N_O in the TiN(111)/m-HfO$_{2}$(001)/TiN(111) stack, 1.1 Å from the electrode's outer plane at interface 1, at a site bonded to 2 Hf + 1 Ti, 6.3×10¹³ per cm² / LAK (remark: one site in one model; the defect moves or rebonds away from this site) / ΔN$_{Bader}$ of the electrode due to the defect (positive for electrons gained): -1.03 / Bader charge on N: -1.83 e